Within r²SCAN, BaCaH4 [P-1] is found to have a magnetic moment of 0.00 μB per atom.
Within HSE06, La2O5Ti [P21/c] is found to have a formation energy of -3.49 eV per atom.
Within r²SCAN, Cs4NaSnWO3F9 [P21/m] is found to have an energy above competing phases of 6 meV/atom.
Within r²SCAN, luzonite Ga3AlAs4 [P-43m] is found to have a formation energy of -0.49 eV per atom.